Simulation summary

Q: What does HSE06 give for As₃Mo₂ (P6̄m2, no. 187)?
A: The average DOS within approximately ±0.4 eV of the Fermi level is 0.222 states/eV per atom.

Q: What does HSE06 give for Co_{Ni} (8-fold site) in Hf₂IrNi₃Si₄ (P4̄m2, no. 115) (1/12 substitution)?
A: The average DOS within approximately ±0.4 eV of the Fermi level is 0.216 states/eV per atom.